- β-Si3N4 [P6_3/m, No. 176], complex of a missing nitrogen atom and silicon on the nitrogen site (VN–SiN), on the N site with 3 Si neighbours at a mean 1.73 Å and the N site with 3 Si neighbours at a mean 1.74 Å, net spin 1 μB at charge +3 and 0 μB at charge +2: HSE06 (remark: the pair isn't bound at some charges) trap level Et − Ev (3+/2+) 0.10 eV, trap depth Ec − Et (3+/2+) 5.67 eV
- gas-phase DEA pathway of ZnCl(OSiH3) with ZnCl⁻ as the ionic fragment and SiH3O as the neutral fragment: PBE0-D3(BJ)//ωB97X-D3(BJ) (remark: not checked against measurements) thermochemical threshold at 0 K 2.11 eV
- MoCl2(CO)2⁺ formation via neutral loss of CO from MoCl2(CO)3⁺ in the gas phase: ωB97M-V//ωB97X-D3(BJ) (remark: not checked against measurements; far from the other functionals) ΔE_diss(0 K) 1.05 eV
- interstitial N at the asymmetric 52.2° grain boundary (3 -4 0)/(2 -11 10) (Σ75) in bcc Mo, site ranked 76 of 147 from the most stable by a learned potential, 0.67 solute atoms per nm²: RPBE (remark: not checked against measurements) segregation energy E_seg, referenced to the lowest-energy site in bulk Mo (negative means segregation is favorable) -0.89 eV
- the aqueous cleavage of the Ga-P bond of Ga(OH)2(H2O)-PH2 (a cluster model of GaP) by H3PO4, 3 further explicit waters, etchant at 1 mol/L, a path on which the metal first binds the new group: ωB97M-V/C-PCM//B3LYP-D4 (remark: this method missed its lab check; the metal has fewer neighbors than in many solids, so may react far more easily than its film; the metal may hold too few waters; ωB97M-V's barriers on metals are below measured ones) Gibbs energy of activation at 25 °C taken as the largest increase from the reactants or any preceding minimum 84.8 kJ mol⁻¹, lg(k/s⁻¹) per bond from Eyring theory at 25 °C and c(etchant) = 1 mol/L -2.1
- a-Al2O3 (7.2 F/nm²), surface Al atom (bonded to F and 4 O, and to N of the adsorbate; 1.7 Å below the adsorbate-free surface's top heavy atom) beside intact adsorbed N2H4, coverage 0.90 per nm²: r2SCAN ΔSCF on r2SCAN+rVV10 geometries (remark: its lab check passed, but had no case like this; one small patch, and a learned potential made the glass; the surface is metastable, as it has a lower form; its calibration, in a metal, may not carry over) Al 2p3/2 XPS peak position on a binding-energy scale zeroed at the adsorbate-free surface's vacuum level and calibrated with one measured line 81.69 eV
- gas-phase ion-pair formation e⁻ + Sn(vinyl)3 → Sn(vinyl)2⁺ + C2H3⁻ + e⁻: ωB97M-V//ωB97X-D3(BJ) (remark: not checked against measurements) thermochemical threshold at 0 K 8.88 eV
- reaction Ru(C2H5)Cp(CO)2* → Ru(CH3CH)Cp(CO)2* + H* on Ru(0001) precovered with 3.1 C2H5 per nm², 1.59 nm² cell: harmonic transition-state theory on optB88-vdW//rev-vdW-DF2 (remark: the same calculation in rev-vdW-DF2 missed its lab check on clean surfaces' barriers; the barrier may be too high, as the path starts above the reactants' lowest state; may be too fast, as any rise to the separated fragments isn't counted) decadic logarithm of the forward rate coefficient in s⁻¹ at 200 °C 7.5, decadic logarithm of the forward rate coefficient in s⁻¹ at 300 °C 8.6, decadic logarithm of the forward rate coefficient in s⁻¹ at 400 °C 9.3, decadic logarithm of the reactive sticking coefficient at 300 °C in the absence of blocking by the layer 0.0
- (100) face of β-ZrF4, reaction Zr* + F* + CF3COOH(g) → Zr(CF3COO)* + HF(g) at a top Zr atom (originally bonded to 6 F), 1.54 nm² cell: r2SCAN+rVV10 (remark: not checked against measurements) ligand-uptake reaction energy -0.41 eV
- InGaZnO4 (amorphous), O atom (neighbours Ga at 1.83 Å (which has 4 O), Zn at 2.06 Å (5 O), In at 2.12 Å (5 O), Zn at 2.14 Å (5 O)), defect-free, quenched sample 5, 1 eV broadening, energy scale calibrated to ZnO's measured peak: r2SCAN with half a core hole (remark: not checked against measurements; a learned potential made the glass) peak absorption cross section at the oxygen K edge (1st peak out of 2) 1.46 Mb, O K-edge absorption cross section at the 2nd of 2 peaks 0.85 Mb
- decomposition of surface-bound CH3CCH to surface-bound CH2CCH and hydrogen adatom on Rh(211): r2SCAN+rVV10//rev-vdW-DF2 (remark: the same calculation in rev-vdW-DF2 missed its lab check; the slab's lower magnetic state isn't used) ETS − EIS, with the adsorbed reactant as initial state 0.56 eV, apparent activation barrier, referenced to the gas-phase reactant -2.91 eV
- 5-layer stack of MoS2 in AbA BcB CbC BaB AbA stacking, sites lettered from the bottom, anions in capitals: LDA (remark: not checked against measurements) interlayer distance between the facing atomic planes of layers 1 and 2 from the bottom 2.894 Å, interlayer distance between the facing atomic planes of layers 2 and 3 from the bottom 2.928 Å, interlayer distance between the facing atomic planes of layers 3 and 4 from the bottom 2.898 Å, interlayer distance between the facing atomic planes of layers 4 and 5 from the bottom 2.925 Å
- bare (111) face of copper, reaction CH3S* + H2O → MeSH + OH* at a full inhibitor layer of methanethiol (bound by MeSH → CH3S* + ½ H2; 6.1 per nm²), 1.48 nm² cell: r2SCAN+rVV10 (remark: this method missed its lab check on layers' densities and losses) adsorbed-product state energy with respect to the isolated reactants 0.60 eV, E(separated products) − E(separated reactants) 1.05 eV, desorption energy of the gaseous by-product 0.45 eV
- atomic H adsorbed on hydroxylated bixbyite In2O3(111), with 3.4 bridging OH per nm², coverage 0.56 per nm²: rev-vdW-DF2//r2SCAN+rVV10 (remark: not checked against measurements; a self-trapped state could be lower; the gap nearly closes, so it's sensitive to the cell and method) ΔE_ads (negative means binding) -3.20 eV, adsorption energy relative to ½ H2 -0.77 eV
- the gas-phase dissociative electron attachment e⁻ + In(NH3) → In⁻ + NH3: ωB97M-V//ωB97X-D3(BJ) (remark: not checked against measurements; an atom's spin-orbit lowering may be too small) thermochemical threshold at 0 K 0.00 eV
- tetragonal (P42/nmc) Hf0.5Zr0.5O2 with Ba on 3.12% of the cation sites and compensating vacancies on 1.56% of the O sites, clamped to the polar phase's (001) plane at -1% biaxial strain, in its own lowest orientation, one quasi-random Zr16Hf15BaO63 cell: r2SCAN+rVV10 (remark: this method missed its lab check; the tetragonal cell is distorted, and is tetragonal only on average) ⟨ε^S⟩, static relative permittivity 32.8, static permittivity normal to the film at fixed strain, with its fourfold axis in the film's plane 31.2, lowest principal static κ at fixed strain 30.1, intermediate principal value of the clamped static dielectric tensor 32.6, largest principal static dielectric constant at fixed strain 35.6
- polar orthorhombic (Pca21) HfO2 with Ce on 6.25% of the cation sites, (111) film at -1% biaxial strain, one quasi-random Hf30Ce2O64 cell, single domain, axis 1 the long one and 3 along the polarization as counted from fluorite: r2SCAN+rVV10 (remark: not checked against measurements) out-of-plane d33,f of a substrate-clamped film -2.65 pm/V
- gaseous GaMe(OSiH3), name: methyl(siloxo)gallium: CCSD(T)//ωB97X-D3(BJ) (remark: not checked against measurements) vertical IP 7.84 eV, IE_ad 6.65 eV, E(neutral) − E(anion) with both at the neutral equilibrium geometry 1.33 eV, EA_ad 1.76 eV, vertical detachment energy (VDE) of the anion 2.14 eV
- beta-Ga2O3, nitrogen interstitial (N_i), charge +1, spin 1, about Cs symmetry, nucleus: O with 3 Ga at 1.84 to 1.94 Å, 3.4 Å from the atom with the most spin, mean of 2 alike: HSE06 Np↑ − Np↓ in the atom's PAW sphere 0.011 electrons
- N in place of one Si atom 4.5 Å below the Si-terminated hexagonal MoSi2(10-11) surface, N relaxes off the site: RPBE on rescaled rev-vdW-DF2 geometries (remark: the same calculation in rev-vdW-DF2 missed its lab check on pure metals) E_subst for N replacing Si, with μ(N) = E(NH3, gas) − (3/2)E(H2, gas) and μ(Si) = E(solid Si) per atom 4.05 eV
- the aqueous equilibrium [Fe(C3H2O4)(H2O)4]⁺ + C3H2O4²⁻ ⇌ [Fe(C3H2O4)2(H2O)2]⁻ + 2 H2O, ligand, in any protonation state: malonate: ωB97M-V/C-PCM//B3LYP-D4 with no outer waters (remark: the same calculation in ωB97M-V/SMD missed its lab check) lg K for complex formation at 25 °C 27.8
- Ti-alloyed polar Pca2₁ HfO2 with Ti on 6.25% of cation sites, stress-free, one quasi-random Hf30Ti2O64 cell, uniform polarization reversal through the tetragonal structure: r²SCAN (remark: not checked against measurements) switching barrier Eb 73.4 meV per formula unit, energy offset of the reversed-polarization state from the starting state, without dopant migration 2.1 meV per formula unit, spontaneous polarisation along c, taken as half the switched charge 51.5 μC/cm2
- bare W(110), reaction Mo(C6H6)2 → C12H11Mo* + H* (by C-H scission) at a full inhibitor layer of acetylacetone (enol) (bound by Hacac → C5H7O2* + ½ H2; 2.7 per nm²), 1.48 nm² cell: r2SCAN+rVV10 partial charge of the reacting W atom at the transition state from Bader analysis 0.35 e, partial charge of the reacting C atom at the transition state from Bader analysis -0.31 e, partial charge of the reacting H atom at the transition state from Bader analysis -0.14 e
- ZrN [Fm-3m, No. 225], silver diffusing by the vacancy mechanism, on Zr's site, paired with a vacancy of Zr: optB86b-vdW on r2SCAN geometries (remark: not checked against measurements) vacancy–solute binding energy, positive for attraction 0.01 eV
- hydrogen-doped SnO2 (space group P42/mnm) with 2.08% of the oxygen substituted (1.1×10²¹ dopant atoms/cm³), periodic array of neutral dopants, at the undoped r2SCAN lattice, no spin-orbit coupling: r²SCAN (remark: not checked against measurements) theoretical Eg (undoped host) 1.787 eV
- ferroelectric orthorhombic HfO2, lithium incorporated on the hafnium sublattice (LiHf): r2SCAN with HSE06 band edges (remark: a charge may not be stable; the host's gap may be too narrow; the carriers probably lie mostly on the host's atoms) trap level Et − Ev (1+/0) 0.82 eV, donor ionization energy (1+/0) 5.27 eV, acceptor ionization energy (0/1-) 0.98 eV, trap depth Ec − Et (0/1-) 5.10 eV
- additional lithium atom in the amorphous Al2SiO5 matrix, charge 0, mean over cells' lowest sites: r2SCAN+rVV10 on r2SCAN geometries (remark: not checked against measurements; a learned potential made the glass; charge or spin leaves the guest in some cells) solution energy relative to bulk Li -0.62 eV, solution energy with a gas-phase Li atom as reference -2.24 eV
- a shorted capacitor of tetragonal (P4mm) BaTiO3 (001) between VO2-ended SrVO3(001) electrodes, 17 cation planes thick, ending in BaO, cubic perovskite SrVO3 strained to fit the film, abrupt single-domain model: PBEsol on r2SCAN+rVV10 geometries (remark: the same calculation in r2SCAN+rVV10 missed its lab check; carriers spilled into the film in r2SCAN+rVV10, so barriers and fields reflect a pinned band edge, not the interface; includes any change in the interface's bonding) Φn(P away from electrode) − Φn(P toward electrode) 0.54 eV
- WSi2 [I4/mmm, No. 139], freestanding 2.97 nm (101) film, 30 atomic layers, both faces Si-terminated and cut 0.99 Å above the next W layer: r²SCAN (remark: not checked against measurements) E − E_bulk per atom at 0 K 0.128 eV per atom, excess energy normalized by the nominal surface area at 0 K 2.26 J/m²
- Ru45Ta30C25 in the amorphous state, melt-quenched: PBEsol (remark: a learned potential made the glass) DOS at the Fermi level 0.59 states/(eV atom)
- outward diffusion of O at the Si-terminated MnP-type RhSi(011) surface, axes b < a < c, 1.3 O atoms/nm², from its most stable site 2.15 to 4.3 Å deep to that up to 2.15 Å deep: BEEF-vdW on rescaled rev-vdW-DF2 geometries (remark: not checked against measurements; a whole plane shifted sideways, so it may depend on the slab's size) overall energy barrier without zero-point correction 0.12 eV
- the reaction cyclo[CH(SiI)CHCHCHCH]* → (Cp)* + SiI* on Ni-terminated δ-Ni2Si(100) (axes b < a < c): harmonic transition-state theory on rev-vdW-DF2 (remark: this method missed its lab check on barriers; a bond is so stretched that an adsorbate may be little more than its pieces) log10 of the backward rate constant in site⁻¹ s⁻¹ at 300 °C and unit coverages 6.7